Computed values

formula	system	method	remark	base-10 logarithm of the ZPE-inclusive rate prefactor in s⁻¹ at 900 °C
organosilicate glass (SiCOH) with two methyl groups to three Si (modelled as Si27C18O45H54)	reaction Si-CH3 + HBr → Si-Br + CH4 of one molecule with one Si-CH3 bond, at one 1.83 Å bond picked as typical, with the attacked Si bonded to 3 O and 1 C, and the leaving C to 3 H and 1 Si at angles of 109°, 110° and 113° to the bond	transition-state theory on r²SCAN+rVV10	not checked against measurements; the glass is a bond-switching model; other bonds change too; no tunnelling or back reaction	12.0